Simulation summary

formula, case, functional, remark, ΔE_f for charge 0 relative to the neutral site as built [eV]
regular Ga atom (as a self-trapping site) near the interface of amorphous SiO2 on amorphous InGaZnO4, "2.0 Å into the amorphous InGaZnO4 from interface 1, at a site bonded to 4 O, Fermi level at the VBM of amorphous InGaZnO4", DFT-HSE06, one site in one model; not checked against measurements, 0.00